Simulation summary

Compound	Symmetry	System	observed	Method	Remark	Result
tetragonal Ba2Pt5Si	I4mm, no. 107	Pb_Si, 1 of 4 replaced	-	optB88-vdW	-	electronic DOS in a window of about ±0.4 eV centered on the Fermi energy 0.371 states/eV per atom
MgLaPd2Zn	I-4m2	(100) surface, 8.0 Å film	-	SOGGA	doubtful	electronic DOS in a window of about ±0.2 eV centered on the Fermi energy 0.539 states/eV per atom
TbCuSb2	P4/nmm	-	-	MACE-MPA-0 (machine-learned potential)	-	enthalpy of formation -0.63 eV per atom
orthorhombic ordered Hf3.5Ti0.5CN	Pmm2, no. 25	W_Hf (site 4 of 5), 1 of 21 replaced	-	r2SCAN+SOC	-	electronic DOS in a window of about ±0.4 eV centered on the Fermi energy 0.431 states/eV per atom
alpha-zinc orthovanadate	-	Co_Zn (site 1 of 2), 1 of 6 replaced	-	mBJ	-	total magnetization of the cell 3 μB; maximum spin magnetic moment on a single atom 2.773 μB
monoclinic ordered SnS1.5Se0.5	Cm, no. 8	isolated sheet, 1 layer thick	-	r2SCAN+D3(BJ)	-	harmonic mean of the directional hole effective masses 0.473 m₀
monoclinic Y6As5Bi	C2/m, no. 12	(010) face, slab thickness = 12.4 Å	-	HSE	-	work function 3.72 eV
trigonal Hf3Zr3IrSb2	P31m, no. 157	Mo_Zr, 1 of 9 replaced	-	r2SCAN+rVV10	-	electronic DOS in a window of about ±0.4 eV centered on the Fermi energy 0.633 states/eV per atom
Pb3Sn2STe4	R3m	(11-20) surface, 6.7 Å film	-	PET-OMat-S (machine-learned potential)	-	surface energy 0.34 J m-2
cubic Rb3Bi	-	-	-	r²SCAN	-	computed min. direct gap 0.677 eV
hexagonal UPt4B	P6/mmm, no. 191	Cu_Pt (next to 2 B), doped with 12.5% copper	-	GGA-PBEsol	-	a-axis lattice constant 5.332 Å; length of lattice vector c 7.589 Å; average of the 2 shortest interatomic distances from the doping site 2.197 Å; lattice volume change on a per-atom basis -2.095 %
Ca2SnO4	Pbam	Be substituting for Sn, 1 in 4	undoped Ca2SnO4 (Pbam): band gap = 5.05 eV	r²SCAN	doubtful	computed widest gap in the density of states around EF 2.374 eV
rhombohedral ordered In0.2Al0.8As0.2Sb0.8	R3m, no. 160	Pb_In, 1 of 4 replaced	-	HSE	doubtful	computed widest gap in the density of states around EF 0.363 eV
tetragonal ZrNbGa	P4/nmm, no. 129	(100) face, slab thickness = 5.7 Å	-	GGA-PBEsol	-	electronic DOS in a window of about ±0.2 eV centered on the Fermi energy 1.186 states/eV per atom
Mg2CrFeAl2O8	Imm2	-	-	GGA-PBEsol	not the ground state	mean Cr–neighbor distance (4 nearest neighbors) 1.888 Å
Al5PAsSb3	Imm2	(010) surface, 8.4 Å film	-	sX-LDA	-	computed Eg 0.97 eV
tetragonal TiIn3	I4/mmm, no. 139	(100) face, slab thickness = 8.3 Å	-	HSE	-	electronic DOS in a window of about ±0.2 eV centered on the Fermi energy 0.700 states/eV per atom
tetragonal Mg2AuSn	P4/mmm, no. 123	(110) face, slab thickness = 9.2 Å	-	r2SCAN+rVV10	doubtful: it includes the strain energy of another functional's geometry	surface energy 0.85 J m-2
trigonal LaAlSi2	P-3m1, no. 164	(11-20) face, slab thickness = 10.4 Å	-	r2SCAN+SOC	doubtful: it includes the strain energy of another functional's geometry	surface energy 0.96 J m-2
hexagonal Ni3InSn5	P6/mmm, no. 191	neutral N_i, supercell size: 27 atoms	-	r²SCAN	-	largest displacement of a host atom 0.404 Å
orthorhombic La5IrGa2	Pbam, no. 55	(010) face, slab thickness = 18.1 Å	-	r²SCAN	-	average nearest-neighbour interatomic distance 2.961 Å; film thickness t from the outermost nuclear positions 17.02 Å; shortest interatomic distance d_min 2.686 Å
Sn6SiO8	F-43m	Mn substituting for Sn, 8.33% Mn	-	mTASK	-	total magnetization of the cell 5 μB; maximum spin magnetic moment on a single atom 4.616 μB
Zn2ZrGe2	Cmcm	(001) surface, 9.5 Å film	-	GGA-PBEsol	-	work function 4.46 eV
monoclinic ZnSnPSb	Cc, no. 9	(010) face, slab thickness = 12.7 Å	-	vdW-DF-cx	-	computed min. direct gap 0.709 eV